Calculated properties

Q: What does DFT (r2SCAN) give for the N–vacancy complex (N_O–V_O) in alpha-SnO (charge -1, C1 but nearly C2 symmetry, local vibrational mode: the only one) (remark: may lie within the host's longitudinal optical band)?
A: The mode kinetic energy fraction on the defect N is 0.74, the fraction of the mode's kinetic energy on a nearby O atom (larger contribution of 2 such atoms) is 0.09, the squared amplitude of the normalized mass-weighted eigenvector on a nearby O atom (smaller value of 2 such atoms) is 0.08 and the vibration angle of the defect's N atom with respect to the c-axis is 84 °.

Q: What does DFT (r2SCAN) give for an O atom (bonded to 2 Ga and 1 Zn; 2.43 Å from the defect) at an O vacancy holding two H (charge +2; as one H on metal and a hydroxyl; the missing O was bonded to 1 Ga and 3 Zn; nearest metals Ga at 1.7 Å, Zn at 2.1 Å, Zn at 2.3 Å, Zn at 2.9 Å and Ga at 3.4 Å) in amorphous gallium zinc oxide with an atomic Ga:Zn ratio of 1:2 (remark: not checked against measurements; a learned potential made the glass; without the cell's charged background, about 0.2 eV higher per unit of positive charge; with the core hole its sign may differ)?
A: The initial-state contribution to the O 1s binding energy shift from the average over O atoms in the defect-free film is 0.24 eV and the O 1s binding energy shift in the initial-state approximation, relative to the same atom without the defect is 0.21 eV.

Q: What does optB88-vdW//rev-vdW-DF2 give for the conversion of adsorbed CH3C(N)NCH2O and adsorbed oxygen into adsorbed CH3C(N)NCHO and adsorbed OH on Cu(111) (remark: not checked against measurements)?
A: The surface reaction energy ΔE, each adsorbate in its own cell is -0.93 eV.

Q: What does rev-vdW-DF2//r2SCAN+rVV10 give for the reaction SiH4(g) + Cl* → H* + SiH3Cl(g) (exchange with a surface group; the two bonds swap partners) at a surface Ge atom next to Ge on Cl-terminated Si(001)-(2×1) (periodic surface cell, 2.36 nm²) (remark: not checked against measurements; a higher saddle may lie on the way; other bonds change too; the saddle covers only a later part of the step; the saddle covers only part of the step)?
A: The reverse barrier height with respect to the products in their adsorbed state is 1.22 eV.

Q: What does DD-r2SCAN give for substitutional C on the O site (C_O) in ZnO (spin state with total moment 0 μB for defect charge +4 and 1 μB for defect charge +3) (remark: the same atoms are lower as another defect; one charge is never the lowest (negative U); an unsure charge correction; such values missed their lab check)?
A: The vertical optical ionization energy, electron to the conduction band, initial charge state +3 is 2.81 eV and the photon energy of vertical emission on hole capture at charge +3, if radiative is 0.54 eV.

Task: estimate the DFT (r2SCAN) result for an ordered substitutional alloy with Sn occupying 1/8 of the In sites in InP (space group F-43m) (cell formula In7SnP8, SG F-43m, charge 0).
Answer: average lattice constant a (per host unit cell) 5.942 Å

Task: estimate the hybrid DFT (HSE06) result for the Hf–S complex (Hf_Al–S_N) in AlN (charge 0, spin 1, about C3v symmetry, nucleus: S with 3 Al at 2.19 Å and 1 Hf at 2.40 Å, part of the defect, 2.4 Å from the atom with the most spin).
Answer: CQ(³³S) 2.62 MHz, electric field gradient asymmetry parameter 0.00, net unpaired spin inside the atomic Voronoi polyhedron 0.176 electrons, PAW-sphere s spin population of the atom -0.006 electrons, p-projected spin magnetization within the atom's PAW sphere -0.022 electrons and d-orbital spin population in the atom's PAW sphere 0.054 electrons

Task: estimate the harmonic transition-state theory on optB88-vdW//rev-vdW-DF2 result for the reaction Rh(EtCp)(chd)* + O* → Rh(chd)* + cyclo[C(CH2CH3)(O)CHCHCHCH]* on Rh(211) precovered with 7.9 O per nm² (1.78 nm² cell, chd: 1,3-cyclohexadiene) (remark: the same calculation in rev-vdW-DF2 missed its lab check on clean surfaces' barriers; the layer rearranges into a higher form than its reference, and a lower one may exist; an adsorbate's ring lies on the surface, and has nearly left its metal; the surface itself rearranges; DFT didn't follow the whole path; may be too fast, as any rise to the separated fragments isn't counted).
Answer: lg(kf/s⁻¹) at 200 °C, site-normalised, unit coverages -2.5, lg(kf/s⁻¹) at 300 °C, site-normalised, unit coverages 0.2 and lg(kf/s⁻¹) at 400 °C, site-normalised, unit coverages 2.2